Computed values

At the DFT (r2SCAN) level, Al<sub>4</sub>La<sub>2</sub>O<sub>9</sub> (Pbam) shows an O 2p orbital occupancy per atom of 5.0 and an O 2p-band center vs. VBM (occupied states) of -2.18 eV.

At the DFT (r2SCAN) level, Ga<sub>2</sub>ZnIr<sub>2</sub>NiHf<sub>3</sub> (Amm2) shows a Zn 3d orbital occupancy per atom of 9.9, a centroid of the occupied Zn 3d PDOS (E<sub>F</sub> = 0) of -7.18 eV, a Ga 4s orbital occupancy per atom of 1.1, a centroid of the occupied Ga 4s PDOS (E<sub>F</sub> = 0) of -6.99 eV, a Ga 4p orbital occupancy per atom of 2.5 and a centroid of the occupied Ga 4p PDOS (E<sub>F</sub> = 0) of -3.29 eV.

According to DFT (r2SCAN), Ir<sub>2</sub>CoMo (Cmcm) has a Mo 4d orbital occupancy per atom of 5.2, a centroid of the occupied Mo 4d PDOS (E<sub>F</sub> = 0) of -3.62 eV, a Co 3d orbital occupancy per atom of 7.7, a centroid of the occupied Co 3d PDOS (E<sub>F</sub> = 0) of -2.67 eV, an Ir 5d orbital occupancy per atom of 7.9 and a centroid of the occupied Ir 5d PDOS (E<sub>F</sub> = 0) of -3.84 eV.

According to r2SCAN+rVV10, Ag<sub>3</sub>TeSe<sub>2</sub> (C2/m) has an Ag 4d orbital occupancy per atom of 9.8, a centroid of the occupied Ag 4d PDOS (E<sub>F</sub> = 0) of -4.19 eV, a Te 5s orbital occupancy per atom of 1.9, a centroid of the occupied Te 5s PDOS (E<sub>F</sub> = 0) of -11.50 eV, a Te 5p orbital occupancy per atom of 4.3 and a centroid of the occupied Te 5p PDOS (E<sub>F</sub> = 0) of -3.20 eV.

According to DFT (r2SCAN), CoMn<sub>2</sub>Sb (Imm2) has a Sb 5p orbital occupancy per atom of 4.0 and a centroid of the occupied Sb 5p PDOS (E<sub>F</sub> = 0) of -4.85 eV.

According to DFT (r2SCAN), ZrTiGa2 (P4/mmm) has a Ga 4p orbital occupancy per atom of 2.3 and a centroid of the occupied Ga 4p PDOS (E<sub>F</sub> = 0) of -3.04 eV.

At the DFT (r2SCAN) level, Li3TbHo2Se6 (C2/m) shows a Tb 5d orbital occupancy per atom of 1.9, a Ho 5d orbital occupancy per atom of 1.8, a Se 4p orbital occupancy per atom of 4.9 and a Se 4p-band center vs. VBM (occupied states) of -1.89 eV.

According to DFT (r2SCAN), Al<sub>7</sub>AuCa<sub>2</sub> (P4mm) has an Au 5d orbital occupancy per atom of 9.6, a centroid of the occupied Au 5d PDOS (E<sub>F</sub> = 0) of -5.70 eV, an Al 3p orbital occupancy per atom of 2.4 and a centroid of the occupied Al 3p PDOS (E<sub>F</sub> = 0) of -3.27 eV.

At the DFT (r2SCAN) level, Ga<sub>2</sub>PdSc<sub>5</sub> (I4/mcm) shows a Ga 4p orbital occupancy per atom of 2.8 and a centroid of the occupied Ga 4p PDOS (E<sub>F</sub> = 0) of -2.04 eV.

According to DFT (r2SCAN), Sc3Zn3Al (Imm2) has a Sc 3d orbital occupancy per atom of 2.0, a centroid of the occupied Sc 3d PDOS (E<sub>F</sub> = 0) of -1.40 eV, a Zn 3d orbital occupancy per atom of 9.9, a centroid of the occupied Zn 3d PDOS (E<sub>F</sub> = 0) of -7.29 eV, an Al 3p orbital occupancy per atom of 3.0 and a centroid of the occupied Al 3p PDOS (E<sub>F</sub> = 0) of -2.55 eV.

At the r2SCAN+rVV10 level, La2YBi2 (P4/mbm) shows a La 5d orbital occupancy per atom of 2.2, a centroid of the occupied La 5d PDOS (E<sub>F</sub> = 0) of -2.05 eV, a La 4f orbital occupancy per atom of 0.1, a centroid of the occupied La 4f PDOS (E<sub>F</sub> = 0) of -1.68 eV, an Y 4d orbital occupancy per atom of 1.8 and a centroid of the occupied Y 4d PDOS (E<sub>F</sub> = 0) of -1.68 eV.

At the r2SCAN+rVV10 level, K<sub>2</sub>Te<sub>3</sub> (Pnma) shows a K 3p orbital occupancy per atom of 6.0, a K 3p-band center vs. VBM (occupied states) of -14.07 eV, a Te 5s orbital occupancy per atom of 1.9, a Te 5s-band center vs. VBM (occupied states) of -10.63 eV, a Te 5p orbital occupancy per atom of 4.5 and a Te 5p-band center vs. VBM (occupied states) of -2.12 eV.

At the r2SCAN+rVV10 level, BiAuLa (C2/m) shows a La 5d orbital occupancy per atom of 2.1, a centroid of the occupied La 5d PDOS (E<sub>F</sub> = 0) of -2.71 eV, a La 4f orbital occupancy per atom of 0.2, a centroid of the occupied La 4f PDOS (E<sub>F</sub> = 0) of -2.01 eV, an Au 5d orbital occupancy per atom of 9.6 and a centroid of the occupied Au 5d PDOS (E<sub>F</sub> = 0) of -4.96 eV.

According to r2SCAN+U, Fe<sub>5</sub>SnP<sub>6</sub>O<sub>24</sub> (R3) has a Fe 3d orbital occupancy per atom of 5.7, a Fe 3d-band center vs. VBM (occupied states) of -6.17 eV, a Sn 5s orbital occupancy per atom of 0.6, a Sn 5s-band center vs. VBM (occupied states) of -9.63 eV, a Sn 5p orbital occupancy per atom of 0.9 and a Sn 5p-band center vs. VBM (occupied states) of -7.08 eV.

According to r2SCAN+rVV10, W<sub>3</sub>Te<sub>2</sub>S<sub>4</sub> (P3m1) has a W 5d orbital occupancy per atom of 5.0, a W 5d-band center vs. VBM (occupied states) of -3.93 eV, a Te 5s orbital occupancy per atom of 1.8, a Te 5s-band center vs. VBM (occupied states) of -11.62 eV, a Te 5p orbital occupancy per atom of 4.1 and a Te 5p-band center vs. VBM (occupied states) of -3.67 eV.

According to r2SCAN+rVV10, InCs<sub>4</sub>Br<sub>6</sub> (P4/mnc) has a Cs 5p orbital occupancy per atom of 6.0, a Cs 5p-band center vs. VBM (occupied states) of -8.78 eV, an In 5s orbital occupancy per atom of 1.4, an In 5s-band center vs. VBM (occupied states) of -4.39 eV, an In 5p orbital occupancy per atom of 1.3 and a Br 4p orbital occupancy per atom of 5.6.

According to DFT (r2SCAN), Pd<sub>4</sub>W (R-3m) has a W 5d orbital occupancy per atom of 4.8, a centroid of the occupied W 5d PDOS (E<sub>F</sub> = 0) of -3.10 eV, a Pd 4d orbital occupancy per atom of 9.2 and a centroid of the occupied Pd 4d PDOS (E<sub>F</sub> = 0) of -2.84 eV.

According to DFT (r2SCAN), NiLa<sub>6</sub>Ge<sub>2</sub>S<sub>14</sub> (P3) has a La 5d orbital occupancy per atom of 1.7, a La 4f orbital occupancy per atom of 0.2, a La 4f-band center vs. VBM (occupied states) of -1.53 eV, a Ni 3d orbital occupancy per atom of 8.5, a Ni 3d-band center vs. VBM (occupied states) of -2.10 eV and a Ge 4s orbital occupancy per atom of 1.2.

According to r2SCAN+rVV10, Ba<sub>4</sub>As<sub>2</sub>Cl (R-3m) has a Cl 3p orbital occupancy per atom of 5.8 and a centroid of the occupied Cl 3p PDOS (E<sub>F</sub> = 0) of -6.01 eV.

At the DFT (r2SCAN) level, Zn<sub>2</sub>AgBa<sub>6</sub> (Immm) shows a Ba 5p orbital occupancy per atom of 6.0, a centroid of the occupied Ba 5p PDOS (E<sub>F</sub> = 0) of -14.53 eV, an Ag 4d orbital occupancy per atom of 9.9, a centroid of the occupied Ag 4d PDOS (E<sub>F</sub> = 0) of -4.57 eV, a Zn 3d orbital occupancy per atom of 10 and a centroid of the occupied Zn 3d PDOS (E<sub>F</sub> = 0) of -7.29 eV.

According to r2SCAN+rVV10, Ce2AgBr8 (C2/m) has an Ag 4d orbital occupancy per atom of 9.8, a centroid of the occupied Ag 4d PDOS (E<sub>F</sub> = 0) of -3.04 eV, a Ce 5d orbital occupancy per atom of 1.7, a Ce 4f orbital occupancy per atom of 1.1, a centroid of the occupied Ce 4f PDOS (E<sub>F</sub> = 0) of -0.51 eV and a Br 4p orbital occupancy per atom of 5.3.

According to r2SCAN+rVV10, MgYLa<sub>2</sub>Te<sub>5</sub> (Cmc2<sub>1</sub>) has a La 5d orbital occupancy per atom of 1.9, a La 4f orbital occupancy per atom of 0.2, a centroid of the occupied La 4f PDOS (E<sub>F</sub> = 0) of -2.46 eV, an Y 4d orbital occupancy per atom of 2.0, a Te 5s orbital occupancy per atom of 1.7 and a centroid of the occupied Te 5s PDOS (E<sub>F</sub> = 0) of -12.29 eV.

According to r2SCAN+rVV10, SO<sub>2</sub>ClF (Pca2<sub>1</sub>) has a S 3p orbital occupancy per atom of 1.4, a S 3p-band center vs. VBM (occupied states) of -5.85 eV, a Cl 3p orbital occupancy per atom of 5.1, a Cl 3p-band center vs. VBM (occupied states) of -1.37 eV, an O 2p orbital occupancy per atom of 4.7 and an O 2p-band center vs. VBM (occupied states) of -2.34 eV.

According to r2SCAN+rVV10, AcSeS (P2<sub>1</sub>/c) has an Ac 6d orbital occupancy per atom of 1.8, an Ac 5f orbital occupancy per atom of 0.4, an Ac 5f-band center vs. VBM (occupied states) of -2.76 eV, a Se 4p orbital occupancy per atom of 4.2, a Se 4p-band center vs. VBM (occupied states) of -3.17 eV and a S 3p orbital occupancy per atom of 4.6.